At the r2SCAN level, tetragonal (P42/nmc) ZrO2 with La on 6.25% of the cation sites and F on 3.12% of the anion sites (stress-free, one quasi-random Zr30La2O62F2 cell) (remark: not checked against measurements) shows a shortest edge of the pseudocubic cell of 5.132 Å, a middle edge of the pseudocubic cell of 5.148 Å and a longest edge of the pseudocubic cell of 5.262 Å.